Calculated properties

the gas-phase reaction Zr(NMe2)(OMe)3 → ZrH(OMe)3 + MeN=CH2 / PBE0-D3(BJ) (remark: not checked against measurements; the saddle lies below the separated products) / single-step enthalpy barrier at 298 K 174.8 kJ/mol / STS − S_reactants at 298 K and 1 bar, single step -16 J/(mol K)
amorphous InGaZnO4 of low density (5.24 g/cm³), O atom (bonded to 2 Ga and 1 Zn at 1.81 to 2.00 Å), defect-free, quenched sample 8 / DFT (r2SCAN) (remark: such values missed their lab check; a learned potential made the glass) / ¹⁷O C_Q 5.33 MHz / quadrupolar asymmetry 0.64
V_O defect in amorphous Ga-Zn oxide, Ga/Zn = 2/1, N = 168 atoms, sample 7 / HSE06 (relaxed in HSE06) + transition-state theory with r2SCAN prefactors (remark: a learned potential made the glass; not checked against measurements; corrected for the glass's own relaxation) / common logarithm of the defect's effective diffusion coefficient in cm² s⁻¹, 100 °C, EF = EC, trapping at charge 0 included -25.7 / common logarithm of the defect's effective diffusion coefficient in cm² s⁻¹, 200 °C, EF = EC, trapping at charge 0 included -20.6 / common logarithm of the defect's effective diffusion coefficient in cm² s⁻¹, 300 °C, EF = EC, trapping at charge 0 included -17.3 / common logarithm of the defect's effective diffusion coefficient in cm² s⁻¹, 400 °C, EF = EC, trapping at charge 0 included -15.0
Ru(EtCp)2 adsorbed on hydroxylated monoclinic HfO2(-111), with 2.3 terminal OH and 2.3 bridging OH per nm², molecular adsorbate, areal density 0.76 nm⁻² / rev-vdW-DF2//r2SCAN+rVV10 (remark: not checked against measurements) / adsorption energy E_ads (negative = exothermic) -0.87 eV